Calculated properties

Calculations on Mg on Si's site next to interstitial H in α-quartz SiO2 (P3221) (charge -1, C1 symmetry, atom: the defect's H, with 1 O as neighbours) with DFT (r2SCAN) yield an on-site force constant along the stiffest axis (all other atoms fixed) of 42.3 eV/Å², an on-site force constant along the intermediate principal axis (all other atoms fixed) of 3.62 eV/Å², a minimum principal value of the onsite force-constant tensor Φ<sub>ii</sub> (all other atoms clamped) of 1.10 eV/Å² and a decrease in harmonic zero-point energy on replacing hydrogen with deuterium of 86 meV.

With scalar-relativistic Hartree-Fock, we obtain for an isolated pair of neutral Ni and Sr atoms (lowest electronic state found, spin-unrestricted) (remark: unlike r2SCAN's) a 2M_S at R = 1.8 Å of 2 and a 2M_S at R = 2 Å of 2.

With RPBE//rev-vdW-DF2, we obtain for the reaction W(C2H4)Br* → W(C2H4)* + Br* on W(110) (remark: this method puts whole depositions too far uphill) a ΔE<sub>r</sub> (each adsorbed species calculated separately) of 0.41 eV.

Calculations on an O atom (bonded to 3 In and 1 Ga; 2.73 Å from the defect) at an O vacancy holding two H (charge +2; as one H on metal and a hydroxyl; the missing O was bonded to 4 In; nearest metals In at 2.1 Å, In at 2.2 Å, In at 2.3 Å, In at 2.6 Å and In at 3.6 Å) in a-In-Ga-O (cation ratio In:Ga = 2:1) with HSE06 on r2SCAN geometries (remark: such values missed their lab check; a learned potential made the glass) yield a ¹⁷O quadrupolar coupling constant C_Q of 3.08 MHz.

With LAK on r2SCAN geometries, we obtain for an In atom (bonded to 5 O; 3.94 Å from the defect) at an O vacancy holding one H (charge +1; as H on metal; the missing O was bonded to 2 In, 1 Ga and 1 Zn; nearest metals Ga at 2.0 Å, In at 2.3 Å, Zn at 2.3 Å, In at 2.4 Å and Zn at 3.3 Å) in glassy InGaZnO<sub>4</sub> (remark: such values missed their lab check, which had only other elements; a learned potential made the glass) a quadrupole coupling constant C_Q of ¹¹⁵In of -218 MHz.

With r2SCAN + T-matrix and Boltzmann transport, we obtain for Ni on Si's site in 3C-SiC (F-43m) (charge -1, 3 unpaired electrons, no free-carrier scattering, 1e20 defects/cm³) (remark: this method missed its lab check on dopants that give free carriers; leaves out scattering by the defect's spin or reorientation; may not be converged in the phonon mesh) a κ<sub>L</sub> (300 K, defect mass perturbation only) of 311 W/m-K.

With r2SCAN+rVV10, we obtain for planar-constrained hexagonal h-AlN doped with Si on 6.25% of cation sites and charge-balanced by 2.08% cation vacancies (fully relaxed Al<sub>44</sub>Si<sub>3</sub>N<sub>48</sub> supercell, one special quasi-random structure) (remark: not checked against measurements) an energy relative to the wurtzite phase of 217.0 meV per formula unit.

Calculations on the gas-phase reaction Si(CH3)3(OC(CF3)(CHC(CF3)(O))) → Hhfac + Si(CH2)(CH3)2 (Hhfac: hexafluoroacetylacetone (enol)) with transition-state theory on ωB97M-V with Lindemann falloff (remark: this method missed its lab check on main-group rates; the saddle lies below the separated products) yield a log10 k (s⁻¹) at 300 °C in 100 Pa N<sub>2</sub> of -13.7.